Calculations on an In atom (bonded to 4 O; 2.75 Å from the defect) at interstitial H (charge +1; as a hydroxyl; nearest metals Zn at 2.4 Å, Ga at 2.4 Å, Zn at 2.6 Å, In at 2.7 Å and Ga at 3.3 Å) in amorphous mixed oxide of indium, gallium and zinc in the atomic proportions 1:1:4 with DFT (r2SCAN) (remark: such values missed their lab check, which had only other elements; a learned potential made the glass; includes a lasting rearrangement of the glass) yield a ¹¹⁵In quadrupolar coupling constant C_Q of 212 MHz and a quadrupole asymmetry parameter η of 0.58.
Calculations on an In atom (bonded to 5 O; 3.14 Å from the defect) at interstitial H (charge +1; as a hydroxyl; nearest metals Ga at 2.5 Å, In at 2.7 Å, Zn at 2.8 Å, Ga at 3.1 Å and In at 3.1 Å) in amorphous In-Ga-Zn oxide (In:Ga:Zn = 3:2:1) with DFT (r2SCAN) (remark: such values missed their lab check, which had only other elements; a learned potential made the glass; includes a lasting rearrangement of the glass) yield a ¹¹⁵In quadrupolar coupling constant C_Q of 267 MHz and a quadrupole asymmetry parameter η of 0.40.
Calculations on an In atom (neighbours O at 2.01, 2.07, 2.07, 2.24 and 2.44 Å; nearest metal Ga at 3.05 Å; 2.74 Å from the defect) at interstitial H (charge +1; as a hydroxyl; nearest metals Zn at 2.5 Å, Ga at 2.6 Å, In at 2.6 Å, In at 2.7 Å and In at 2.7 Å) in amorphous mixed oxide of indium, gallium and zinc in the atomic proportions 2:3:1 with HSE06 on r2SCAN geometries (remark: such values missed their lab check, which had only other elements; a learned potential made the glass) yield a ¹¹⁵In quadrupolar coupling constant C_Q of 339 MHz and a quadrupole asymmetry parameter η of 0.51.
Calculations on an In atom (with a share of the trapped electrons; neighbours O at 2.07, 2.19, 2.39, 2.43 and 2.49 Å; nearest metal Ga at 2.71 Å; 2.65 Å from the defect) at interstitial H (charge -1; as a hydroxyl; nearest metals Ga at 2.3 Å, Ga at 2.4 Å, In at 2.6 Å, In at 2.8 Å and Ga at 3.0 Å) in amorphous indium-gallium oxide (2:1 In:Ga) with HSE06 on r2SCAN geometries (remark: such values missed their lab check, which had only other elements; a learned potential made the glass; it may ionize in a larger cell; metals trap two of the electrons, and in HSE06 such forms are almost never as stable as charge +1; includes a lasting rearrangement of the glass) yield a ¹¹⁵In quadrupolar coupling constant C_Q of -433 MHz and a quadrupole asymmetry parameter η of 0.79.
With DFT (r2SCAN), we obtain for an In atom (bonded to 6 O; 2.69 Å from the defect) at interstitial H (charge -1; as a hydroxyl; nearest metals Ga at 2.3 Å, Zn at 2.6 Å, In at 2.7 Å, Ga at 2.8 Å and In at 2.8 Å) in amorphous mixed oxide of indium, gallium and zinc in the atomic proportions 3:1:2 (remark: such values missed their lab check, which had only other elements; a learned potential made the glass; it may ionize in a larger cell; metals trap two of the electrons, and in HSE06 such forms are almost never as stable as charge +1) a ¹¹⁵In quadrupolar coupling constant C_Q of -210 MHz and a quadrupole asymmetry parameter η of 0.66.
Calculations on an In atom (bonded to 7 O at 2.10 to 2.56 Å) in amorphous mixed oxide of indium, gallium and zinc in the atomic proportions 10:1:1 (non-defective cell, melt-quench realization 6) with DFT (r2SCAN) (remark: such values missed their lab check, which had only other elements; a learned potential made the glass) yield a ¹¹⁵In quadrupolar coupling constant C_Q of -198 MHz and a quadrupole asymmetry parameter η of 0.23.
Calculations on an In atom (with a share of the trapped electrons; neighbours O at 2.12, 2.14, 2.14 and 2.25 Å; nearest metal In at 3.18 Å; 2.01 Å from the defect) at an O vacancy (charge 0; the missing O was bonded to 3 In; nearest metals In at 1.9 Å, In at 2.0 Å, In at 2.6 Å, Ga at 2.7 Å and Ga at 3.2 Å) in amorphous mixed oxide of indium, gallium and zinc in the atomic proportions 2:1:3 with LAK on r2SCAN geometries (remark: such values missed their lab check, which had only other elements; a learned potential made the glass; the sign means little, as η is near 1) yield a ¹¹⁵In quadrupolar coupling constant C_Q of 83 MHz and a quadrupole asymmetry parameter η of 0.73.
With HSE06 on r2SCAN geometries, we obtain for an In atom (bonded to 5 O; to 6 O without the defect; 2.27 Å from the defect) at an O vacancy (charge +2; the missing O was bonded to 2 In, 1 Ga and 1 Zn; nearest metals In at 2.3 Å, Zn at 2.5 Å, Ga at 2.8 Å, In at 2.8 Å and Ga at 3.0 Å) in amorphous mixed oxide of indium, gallium and zinc in the atomic proportions 1:1:2 (remark: such values missed their lab check, which had only other elements; a learned potential made the glass) a ¹¹⁵In quadrupolar coupling constant C_Q of 229 MHz.